compound  system  theory  remark  energy to split into adsorbed clusters of 4 and 2 atoms [eV]
a 6-atom Rh cluster on α-cristobalite SiO2(101) with 4.9 NH2 per nm²  lowest form found, unreacted with the surface  rev-vdW-DF2  the same calculation in r2SCAN+rVV10 missed its lab check; may include a change of the surface itself; includes a change of depth between the clusters; rests on an intact structure that is metastable against reacting with the surface; the surface is metastable, as it has a lower form  1.83
6-atom Zn cluster on the Ir(111) surface  lowest-energy isomer identified, without surface reaction  GGA-PBEsol  the same calculation in r2SCAN+rVV10 missed its lab check; a larger cell may hold a lower, longer shape  0.68
cluster of 6 Cu atoms on the 2×1-reconstructed Si(100) surface with one Cl adsorbed on each dimer atom  lowest-energy isomer identified, without surface reaction  HSE06+D3(BJ)//r²SCAN+rVV10  the same calculation in r2SCAN+rVV10 missed its lab check; an atom lies within the surface; a larger cell may hold a lower, longer shape; rests on an intact structure that is metastable against reacting with the surface  0.85